amorphous ternary oxide containing gallium and zinc in a mole ratio of 1 to 5, O atom (bonded to 1 Ga and 3 Zn; 3.53 Å from the defect) at an O vacancy holding two H (charge +2; as one H on metal and a hydroxyl; the missing O was bonded to 2 Ga and 1 Zn; nearest metals Ga at 1.4 Å, Zn at 1.9 Å, Ga at 2.3 Å, Zn at 3.6 Å and Zn at 3.6 Å) by HSE06 on r²SCAN geometries (remark: such values missed their lab check; a learned potential made the glass; includes a lasting rearrangement of the glass) => ¹⁷O QCC (C_Q) 1.64 MHz
amorphous In-Ga-Zn oxide (In:Ga:Zn = 1:2:1), O atom (bonded to 1 In and 2 Ga at 1.83 to 2.22 Å), defect-free, quenched sample 4 by HSE06 on r²SCAN geometries (remark: such values missed their lab check; a learned potential made the glass) => ¹⁷O QCC (C_Q) 5.44 MHz
amorphous InGaZnO4 cooled from the melt at 3 K/ps, O atom (bonded to 1 In, 1 Ga and 1 Zn at 1.86 to 2.15 Å), defect-free quenched configuration #5 by r2SCAN meta-GGA (remark: such values missed their lab check; a learned potential made the glass) => ¹⁷O QCC (C_Q) 3.38 MHz, electric-field-gradient (EFG) asymmetry η 0.63
amorphous ternary oxide containing indium and zinc in a mole ratio of 1 to 3, O atom (bonded to 1 In and 3 Zn; 2.56 Å from the defect) at interstitial H (charge +1; as a hydroxyl; nearest metals Zn at 2.2 Å, Zn at 2.3 Å, In at 2.7 Å, In at 2.8 Å and Zn at 2.9 Å) by HSE06 on r²SCAN geometries (remark: such values missed their lab check; a learned potential made the glass) => ¹⁷O QCC (C_Q) -3.05 MHz
amorphous In-Ga-Zn oxide (In:Ga:Zn = 1:1:2), O atom (neighbours Ga at 1.85 Å (which has 4 O), Zn at 1.99 Å (4 O), Zn at 2.04 Å (4 O), Zn at 2.22 Å (4 O); 2.37 Å from the defect) at interstitial H (charge -1; as H on metal; nearest metals Zn at 1.7 Å, In at 1.9 Å, Zn at 2.3 Å, Zn at 2.9 Å and Ga at 3.1 Å) by HSE06 on r²SCAN geometries (remark: such values missed their lab check; a learned potential made the glass; usually not the lowest form at this charge; includes a lasting rearrangement of the glass) => ¹⁷O QCC (C_Q) -3.71 MHz, electric-field-gradient (EFG) asymmetry η 0.72
amorphous In-Ga-Zn-O (In:Ga:Zn = 2:1:1), O atom (bonded to 3 In; 3.89 Å from the defect) at interstitial H (charge +1; as a hydroxyl; nearest metals Ga at 2.4 Å, In at 2.7 Å, In at 2.8 Å, Ga at 2.9 Å and Zn at 3.0 Å) by LAK on r²SCAN geometries (remark: such values missed their lab check; a learned potential made the glass) => ¹⁷O QCC (C_Q) 4.36 MHz
amorphous In-Ga-Zn-O (In:Ga:Zn = 4:2:3), O atom (bonded to 1 In and 2 Ga; 2.95 Å from the defect) at interstitial H (charge +1; as a hydroxyl; nearest metals Ga at 2.5 Å, In at 2.5 Å, In at 2.6 Å, Ga at 2.7 Å and In at 2.8 Å) by HSE06 on r²SCAN geometries (remark: such values missed their lab check; a learned potential made the glass) => ¹⁷O QCC (C_Q) 5.89 MHz
amorphous In-Ga oxide (In:Ga = 2:1), O atom (bonded to 2 In and 1 Ga at 1.86 to 2.14 Å) (the lower in coupling of 2 such), defect-free, quenched sample 2 by r²SCAN with semicore states (remark: such values missed their lab check; a learned potential made the glass) => ¹⁷O QCC (C_Q) 3.04 MHz
amorphous In-Ga-Zn-O (In:Ga:Zn = 3:1:2), O atom (bonded to 1 In and 2 Zn; 3.54 Å from the defect) at an O vacancy (charge +2; the missing O was bonded to 1 In, 1 Ga and 2 Zn; nearest metals Zn at 2.6 Å, Zn at 2.9 Å, Ga at 3.1 Å, In at 3.1 Å and In at 3.4 Å) by r2SCAN meta-GGA (remark: such values missed their lab check; a learned potential made the glass; includes a lasting rearrangement of the glass) => ¹⁷O QCC (C_Q) 3.52 MHz, electric-field-gradient (EFG) asymmetry η 0.54
amorphous In-Ga-Zn-O (In:Ga:Zn = 1:3:2), O atom (neighbours Ga at 1.84 Å (which has 3 O), Ga at 1.89 Å (4 O), Zn at 2.01 Å (4 O); 1.87 Å from the defect) at an O vacancy holding one H (charge -1; as H on metal; the missing O was bonded to 3 Ga; nearest metals Ga at 1.4 Å, In at 2.1 Å, Zn at 2.4 Å, Ga at 3.3 Å and Ga at 3.4 Å) by HSE06 on r²SCAN geometries (remark: such values missed their lab check; a learned potential made the glass; metals trap two of the electrons, and in HSE06 such forms are almost never as stable as charge +1; the sign means little, as η is near 1) => ¹⁷O QCC (C_Q) 4.43 MHz, electric-field-gradient (EFG) asymmetry η 0.94
amorphous ternary oxide containing indium and zinc in a mole ratio of 5 to 1, O atom (bonded to 4 In; 2.63 Å from the defect) at interstitial H (charge -1; as a hydroxyl; nearest metals In at 2.4 Å, In at 2.6 Å, In at 2.6 Å, In at 2.9 Å and In at 3.0 Å) by LAK on r²SCAN geometries (remark: such values missed their lab check; a learned potential made the glass; it may ionize in a larger cell; metals trap two of the electrons, and in HSE06 such forms are almost never as stable as charge +1; includes a lasting rearrangement of the glass) => ¹⁷O QCC (C_Q) -2.45 MHz
amorphous In-Ga oxide (In:Ga = 3:1), O atom (bonded to 2 In and 1 Ga; 3.93 Å from the defect) at interstitial H (charge -1; as a hydroxyl; nearest metals In at 2.4 Å, In at 2.5 Å, In at 2.6 Å, Ga at 2.9 Å and In at 2.9 Å) by r2SCAN meta-GGA (remark: such values missed their lab check; a learned potential made the glass; it may ionize in a larger cell; metals trap two of the electrons, and in HSE06 such forms are almost never as stable as charge +1; the sign means little, as η is near 1) => ¹⁷O QCC (C_Q) 3.15 MHz, electric-field-gradient (EFG) asymmetry η 1
amorphous ternary oxide containing gallium and zinc in a mole ratio of 1 to 2, O atom (bonded to 1 Ga and 2 Zn; to 1 Ga and 3 Zn without the defect; 3.16 Å from the defect) at interstitial H (charge -1; as a hydroxyl; nearest metals Ga at 2.3 Å, Zn at 2.3 Å, Zn at 2.4 Å, Zn at 2.6 Å and Zn at 2.7 Å) by HSE06 on r²SCAN geometries (remark: such values missed their lab check; a learned potential made the glass; metals trap two of the electrons, and in HSE06 such forms are almost never as stable as charge +1; includes a lasting rearrangement of the glass) => ¹⁷O QCC (C_Q) 5.54 MHz
amorphous ternary oxide containing indium and gallium in a mole ratio of 1 to 1, O atom (bonded to 2 In and 1 Ga at 1.86 to 2.18 Å), defect-free quenched configuration #3 by HSE06 on r²SCAN geometries (remark: such values missed their lab check; a learned potential made the glass) => ¹⁷O QCC (C_Q) 6.30 MHz
amorphous In-Ga-Zn-O (In:Ga:Zn = 2:3:1), O atom (bonded to 1 In and 2 Ga; 2.12 Å from the defect) at an O vacancy (charge +2; the missing O was bonded to 1 In, 2 Ga and 1 Zn; nearest metals Ga at 1.9 Å, Ga at 2.2 Å, Zn at 2.3 Å, In at 2.7 Å and Ga at 3.0 Å) by r2SCAN meta-GGA (remark: such values missed their lab check; a learned potential made the glass) => ¹⁷O QCC (C_Q) 6.27 MHz, electric-field-gradient (EFG) asymmetry η 0.16
amorphous ternary oxide containing indium and gallium in a mole ratio of 1 to 5, O atom (bonded to 3 Ga; 1.92 Å from the defect) at an O vacancy (charge +2; the missing O was bonded to 3 Ga; nearest metals Ga at 1.7 Å, Ga at 2.1 Å, Ga at 2.2 Å, Ga at 2.4 Å and Ga at 3.2 Å) by r2SCAN meta-GGA (remark: such values missed their lab check; a learned potential made the glass) => ¹⁷O QCC (C_Q) -2.71 MHz, electric-field-gradient (EFG) asymmetry η 0.88
amorphous ternary oxide containing indium and zinc in a mole ratio of 1 to 5, O atom (bonded to 1 In and 3 Zn; 2.88 Å from the defect) at interstitial H (charge -1; as H on metal; nearest metals Zn at 1.7 Å, Zn at 1.9 Å, Zn at 2.3 Å, Zn at 2.6 Å and Zn at 3.1 Å) by LAK on r²SCAN geometries (remark: such values missed their lab check; a learned potential made the glass; usually not the lowest form at this charge) => ¹⁷O QCC (C_Q) -2.65 MHz
amorphous In-Ga-Zn-O (In:Ga:Zn = 5:1:6), O atom (bonded to 2 In and 2 Zn; 3.66 Å from the defect) at an O vacancy holding one H (charge +1; as H on metal; the missing O was bonded to 2 In and 2 Zn; nearest metals Zn at 2.0 Å, In at 2.3 Å, Zn at 2.4 Å, In at 2.5 Å and Zn at 2.9 Å) by HSE06 on r²SCAN geometries (remark: such values missed their lab check; a learned potential made the glass) => ¹⁷O QCC (C_Q) 1.78 MHz
amorphous In-Ga-Zn-O (In:Ga:Zn = 4:1:1), O atom (bonded to 2 In and 1 Ga; 2.99 Å from the defect) at interstitial H (charge -1; as H on metal; nearest metals In at 1.8 Å, In at 2.0 Å, In at 2.9 Å, In at 3.0 Å and Ga at 3.0 Å) by r2SCAN meta-GGA (remark: such values missed their lab check; a learned potential made the glass; usually not the lowest form at this charge) => ¹⁷O QCC (C_Q) 5.47 MHz, electric-field-gradient (EFG) asymmetry η 0.64
amorphous In-Zn oxide (In:Zn = 1:1), O atom (bonded to 2 In and 2 Zn; 3.89 Å from the defect) at interstitial H (charge +1; as a hydroxyl; nearest metals Zn at 2.5 Å, Zn at 2.6 Å, Zn at 2.6 Å, Zn at 2.7 Å and Zn at 2.7 Å) by HSE06 on r²SCAN geometries (remark: such values missed their lab check; a learned potential made the glass; the structure isn't a minimum in HSE06; includes a lasting rearrangement of the glass) => ¹⁷O QCC (C_Q) 1.83 MHz
amorphous In-Ga oxide (In:Ga = 1:2), O atom (bonded to 1 In and 3 Ga; 3.11 Å from the defect) at an O vacancy holding one H (charge +1; as H on metal; the missing O was bonded to 1 In and 2 Ga; nearest metals Ga at 1.9 Å, Ga at 2.0 Å, In at 2.3 Å, In at 3.3 Å and Ga at 3.5 Å) by HSE06 on r²SCAN geometries (remark: such values missed their lab check; a learned potential made the glass) => ¹⁷O QCC (C_Q) 1.95 MHz
Ga2O3 with an amorphous structure, O atom (bonded to 3 Ga; to 4 Ga without the defect; 3.40 Å from the defect) at interstitial H (charge -1; as a hydroxyl; nearest metals Ga at 2.4 Å, Ga at 2.4 Å, Ga at 2.8 Å, Ga at 3.0 Å and Ga at 3.3 Å) by HSE06 on r²SCAN geometries (remark: such values missed their lab check; a learned potential made the glass; metals trap two of the electrons, and in HSE06 such forms are almost never as stable as charge +1; includes a lasting rearrangement of the glass) => ¹⁷O QCC (C_Q) 5.33 MHz
amorphous In-Zn oxide (In:Zn = 2:1), O atom (bonded to 2 In and 1 Zn at 1.99 to 2.05 Å), defect-free, quenched sample 1 by r2SCAN meta-GGA (remark: such values missed their lab check; a learned potential made the glass) => ¹⁷O QCC (C_Q) 4.65 MHz, electric-field-gradient (EFG) asymmetry η 0.27
amorphous Ga-Zn oxide (Ga:Zn = 1:1), O atom (bonded to 4 Zn; 3.13 Å from the defect) at an O vacancy (charge +2; the missing O was bonded to 2 Ga and 2 Zn; nearest metals Ga at 2.5 Å, Zn at 2.6 Å, Zn at 3.0 Å, Ga at 3.1 Å and Zn at 3.1 Å) by LAK on r²SCAN geometries (remark: such values missed their lab check; a learned potential made the glass) => ¹⁷O QCC (C_Q) 1.90 MHz
amorphous In-Ga-Zn-O (In:Ga:Zn = 2:2:1), O atom (bonded to 1 In, 1 Ga and 2 Zn at 1.94 to 2.29 Å), defect-free quenched configuration #4 by r²SCAN with semicore states (remark: such values missed their lab check; a learned potential made the glass) => ¹⁷O QCC (C_Q) 2.88 MHz
amorphous In-Ga-Zn-O (In:Ga:Zn = 5:1:3), O atom (bonded to 3 In; 3.22 Å from the defect) at interstitial H (charge -1; as a hydroxyl; nearest metals Ga at 2.4 Å, In at 2.4 Å, In at 2.7 Å, Ga at 2.9 Å and In at 2.9 Å) by LAK on r²SCAN geometries (remark: such values missed their lab check; a learned potential made the glass; the structure isn't a minimum in HSE06; metals trap two of the electrons, and in HSE06 such forms are almost never as stable as charge +1; includes a lasting rearrangement of the glass) => ¹⁷O QCC (C_Q) 5.36 MHz
amorphous In-Ga-Zn-O (In:Ga:Zn = 2:1:3), O atom (bonded to 1 In, 1 Ga and 2 Zn at 1.89 to 2.20 Å), defect-free quenched configuration #1 by r2SCAN meta-GGA (remark: such values missed their lab check; a learned potential made the glass; the sign means little, as η is near 1) => ¹⁷O QCC (C_Q) 1.31 MHz, electric-field-gradient (EFG) asymmetry η 0.93
amorphous In-Ga-Zn-O (In:Ga:Zn = 3:1:1), O atom (bonded to 2 In and 2 Ga; 3.75 Å from the defect) at interstitial H (charge -1; as a hydroxyl; nearest metals In at 2.7 Å, In at 2.7 Å, In at 3.0 Å, In at 3.3 Å and In at 3.5 Å) by r2SCAN meta-GGA (remark: such values missed their lab check; a learned potential made the glass; it may ionize in a larger cell; metals trap two of the electrons, and in HSE06 such forms are almost never as stable as charge +1) => ¹⁷O QCC (C_Q) 2.06 MHz, electric-field-gradient (EFG) asymmetry η 0.67
amorphous In-Ga-Zn oxide (In:Ga:Zn = 10:1:1), O atom (bonded to 3 In and 1 Ga; 2.89 Å from the defect) at interstitial H (charge -1; as a hydroxyl; nearest metals Ga at 2.4 Å, In at 2.8 Å, In at 3.0 Å, In at 3.1 Å and In at 3.1 Å) by HSE06 on r²SCAN geometries (remark: such values missed their lab check; a learned potential made the glass; metals trap two of the electrons, and in HSE06 such forms are almost never as stable as charge +1; includes a lasting rearrangement of the glass) => ¹⁷O QCC (C_Q) -2.86 MHz
amorphous ternary oxide containing gallium and zinc in a mole ratio of 2 to 1, O atom (bonded to 2 Ga and 1 Zn at 1.80 to 2.03 Å), defect-free quenched configuration #2 by HSE06 on r²SCAN geometries (remark: such values missed their lab check; a learned potential made the glass) => ¹⁷O QCC (C_Q) 3.96 MHz